First-principles data

When tetragonal AlN₄TaZn₂ [I-4] (temperature: 300, grain: 20) is calculated with Boltzmann equation in PBEsol, the PBEsol-BTE ⟨κ_lat⟩ at 300 K is 44.56 W m⁻¹ K⁻¹ and the κL (PBEsol, 300 K, grain size 20 nm) is 5.10 W m⁻¹ K⁻¹.

When KBa2VO5 [I4/mcm] is calculated with r²SCAN+rVV10, the theoretical energy gap is 1.83 eV.

We ran DFT-r2SCAN on trigonal GeLaO₆Ta [P312] and found that its hydrostatic piezoelectric strain constant is 0.0 pC/N, its maximum shear-mode piezoelectric charge coefficient is 13.6 pC/N and its maximum thickness-shear mode (TSM) coupling k² is 1.7 %.

We ran DFT-r2SCAN on beta-INZr and found that its highest hole effective mass in any crystal direction is 2.38 m₀, its splitting between the top two valence bands at the VBM is 0.00 eV, its smallest splitting between the lowest and next conduction bands near the conduction band minimum is 1.22 eV, its minimum splitting between the top two valence bands near the VBM is 0.00 eV and its limited electron density-of-states effective mass (r2SCAN) is 1.12 m₀.